Q: What does phonons alone in PBEsol, at 300 K give for MgAg4 (I4/m, no. 87)?
A: The electron MFP at room temperature is 32.9 nm.